DFT results

## perovskite GdScO3, uniaxial [010] strain of -0.8%
PBEsol results
longest distance from Gd to its first shell of neighbours: 2.826 Å
mean transverse strain: 0.215 %